First-principles data

BaFPZn (102) surface in P4/nmm, no. 129, outermost layer ZnF, subsurface Ba by r2SCAN → scalar surface stress ½ Tr f (positive if tensile) 1.0 N/m
Li8Nb2O9 in P-1, no. 2, Li_{Nb}, Wyckoff position 2i (0.14, 0.12, 0.86) by r2SCAN with HSE06 band edges (remark: further charges may be stable) → zero-phonon line for electron capture in charge state -1 2.57 eV, E_rel (e⁻ capture at q = -1) 1.70 eV, mean energy of the phonons coupled to electron capture by a center of charge -1 60 meV, lower bound on the Huang–Rhys factor S for electron capture in charge state -1 28.4, classical electron capture barrier for charge state -1 0.11 eV, PL band maximum ħω_max for radiative capture of a CBM electron in charge state -1 0.88 eV